LDA predicts that NaCl-type CaSe (at 1 GPa) has a hole mass (harmonic mean over directions) of 0.363 m_e.

r²SCAN gives β-brass (CuZn) [Pm-3m] (-1% biaxial strain in the (111) plane) a density of states within about 0.2 eV of the Fermi level of 0.234 states/eV per atom, a mean Fermi velocity of 13.93 10⁵ m/s, a Drude plasma energy (mean over directions) of 9.905 eV, a Drude plasma energy (in the basal plane) of 9.919 eV, a Drude plasma energy (along c) of 9.879 eV and a resistivity times mean free path, ρλ (mean over directions) of 7.087 10⁻¹⁶ Ω m².

GGA-PBE predicts that InRh [Pm-3m] (fixed YRh cell) has a density of states within about 0.2 eV of the Fermi level of 0.712 states/eV per atom and a mean Fermi velocity of 3.569 10⁵ m/s.

GGA-PBE gives Sc2GaN3 [Immm] a volume of 11.0 Å³/atom.